Ni$_2$CuIn in Pmmm, no. 47 / DFT-r2SCAN / ρ$_{calc}$ 9.478 g/cc / nearest-neighbor distance averaged over all atoms 2.528 angstrom / a-axis length 2.892 angstrom / unit-cell parameter b 3.261 angstrom / lattice constant c 5.495 angstrom / d$_{min}$(Ni–any atom) 2.478 angstrom
Zr6CuIn in Pm-3 / DFT-r2SCAN / ρ$_{calc}$ 7.098 g/cc / nearest-neighbor distance averaged over all atoms 2.804 angstrom / a-axis length 5.537 angstrom / ⟨d⟩ from the Cu site to its 12 NNs 3.082 angstrom
LuInO2F2 in Pc / DFT-r2SCAN / ρ$_{calc}$ 7.664 g/cc / nearest-neighbor distance averaged over all atoms 2.166 angstrom / a-axis length 5.335 angstrom / unit-cell parameter b 5.380 angstrom / lattice constant c 5.493 angstrom / conventional unit cell angle β 98.56 °
InScY$_4$Sb$_6$ in Cm, no. 8 / DFT-r2SCAN / ρ$_{calc}$ 4.843 g/cc / nearest-neighbor distance averaged over all atoms 2.931 angstrom / a-axis length 15.30 angstrom / unit-cell parameter b 5.074 angstrom / lattice constant c 11.01 angstrom / conventional unit cell angle β 91.50 °
NiAuPb$_2$ in P$\bar{3}$m1, no. 164 / DFT-r2SCAN / ρ$_{calc}$ 12.73 g/cc / nearest-neighbor distance averaged over all atoms 2.708 angstrom / a-axis length 4.361 angstrom / lattice constant c 5.307 angstrom / ⟨d⟩ from the Pb site to its 6 NNs 2.851 angstrom
ScAl4N5 in I4/m / DFT-HSE06 / ρ$_{calc}$ 4.166 g/cc / nearest-neighbor distance averaged over all atoms 1.989 angstrom / a-axis length 6.507 angstrom / lattice constant c 4.198 angstrom / ⟨d⟩ from the Al site to its 6 NNs 2.058 angstrom
Cs$_3$Na$_3$P$_2$ in R$\bar{3}$m, no. 166 / DFT-r2SCAN / ρ$_{calc}$ 2.840 g/cc / nearest-neighbor distance averaged over all atoms 3.118 angstrom / a-axis length 6.639 angstrom / lattice constant c 24.34 angstrom / ⟨d⟩ from the Na site to its 2 NNs 2.769 angstrom
Y$_2$ScCuAg$_2$O$_6$ in C2, no. 5 / DFT-r2SCAN / ρ$_{calc}$ 5.454 g/cc / nearest-neighbor distance averaged over all atoms 2.032 angstrom / a-axis length 5.909 angstrom / unit-cell parameter b 10.23 angstrom / lattice constant c 6.312 angstrom / conventional unit cell angle β 107.4 °
La3Y2LuSe3S3 in Cm / DFT-r2SCAN / ρ$_{calc}$ 6.262 g/cc / nearest-neighbor distance averaged over all atoms 2.792 angstrom / a-axis length 7.021 angstrom / unit-cell parameter b 12.15 angstrom / lattice constant c 7.241 angstrom / conventional unit cell angle β 108.8 °
A15 Cr$_3$Ge, ε$_{biax}$ = -3% in the (001) plane / DFT-r2SCAN / ρ$_{calc}$ 8.430 g/cc / nearest-neighbor distance averaged over all atoms 2.290 angstrom / shortest Cr–X distance (X in the first shell) 2.187 angstrom / distance from Cr to its farthest first-shell neighbor 2.799 angstrom / (001) out-of-plane strain 1.848 % [expt.: unstrained Cr3Ge (cubic, Pm-3n): density 7.68 g/cm³ (theoretical)]
Co$_3$RuGeSi$_3$ in R3, no. 146 / DFT-r2SCAN / ρ$_{calc}$ 7.763 g/cc / nearest-neighbor distance averaged over all atoms 2.326 angstrom / a-axis length 6.359 angstrom / lattice constant c 7.966 angstrom / ⟨d⟩ from the Ru site to its 13 NNs 2.617 angstrom
TaTiCN in Pmm2 / DFT-r2SCAN / ρ$_{calc}$ 9.835 g/cc / nearest-neighbor distance averaged over all atoms 2.197 angstrom / a-axis length 2.794 angstrom / unit-cell parameter b 2.973 angstrom / lattice constant c 5.180 angstrom / ⟨d⟩ from the Ti site to its 6 NNs 2.222 angstrom
Cd$_2$SiO$_4$ (cadmium orthosilicate) in I$\bar{4}$2d, no. 122 / DFT-r2SCAN / ρ$_{calc}$ 5.438 g/cc / nearest-neighbor distance averaged over all atoms 1.804 angstrom / a-axis length 7.560 angstrom / lattice constant c 6.773 angstrom / ⟨d⟩ from the Cd site to its 4 NNs 2.216 angstrom
CdHgZnS3 in Imm2 / DFT-r2SCAN / ρ$_{calc}$ 5.590 g/cc / nearest-neighbor distance averaged over all atoms 2.450 angstrom / a-axis length 4.021 angstrom / unit-cell parameter b 4.027 angstrom / lattice constant c 17.41 angstrom / ⟨d⟩ from the S site to its 4 NNs 2.484 angstrom
ZrPd$_2$Zn in I4/mmm, no. 139 / DFT-r2SCAN / ρ$_{calc}$ 9.561 g/cc / nearest-neighbor distance averaged over all atoms 2.809 angstrom / a-axis length 4.070 angstrom / lattice constant c 7.748 angstrom / ⟨d⟩ from the Zn site to its 12 NNs 2.832 angstrom
Sr$_5$Mg in P4/mmm, no. 123 / DFT-r2SCAN / ρ$_{calc}$ 2.549 g/cc / nearest-neighbor distance averaged over all atoms 3.974 angstrom / a-axis length 4.303 angstrom / lattice constant c 16.27 angstrom / average distance from the Sr site to its first coordination shell 4.192 angstrom